Computed values

1. Si-substituted Pca2₁ Hf0.5Zr0.5O2, 6.25% of cation sites, (001) film, -3% biaxial strain, one Hf15Zr15Si2O64 SQS: r2SCAN+rVV10 effective coordination of O atoms 3.1, average length of bonds to O 2.067 angstrom